With RPBE, we obtain for a neutral missing Mo atom in a sheet of MoS₂ (under -2.4% of biaxial strain in its plane, 36-atom cell, S-rich) (remark: doubtful: it includes the strain energy of another functional's geometry) a defect formation enthalpy ΔH_f of 4.43 eV. With PET-OMat-S (machine-learned potential), we obtain for a neutral missing B atom in BP in Imm2, no. 44 (under -1.2% of biaxial strain in the (110) plane, 32-atom cell, P-rich) a defect formation enthalpy ΔH_f of 2.90 eV. With DFT-PBEsol, we obtain for a neutral missing Si atom (site 4 of 6) in Si₈Ti₃Zr in Cm, no. 8 (24-atom cell, from the pure elements) a defect formation enthalpy ΔH_f of 1.75 eV. With DFT-r2SCAN, we obtain for a neutral Nb-on-Hf antisite in HfNbC2 in P4/mmm (32-atom cell, from the pure elements) a defect formation enthalpy ΔH_f of 0.91 eV.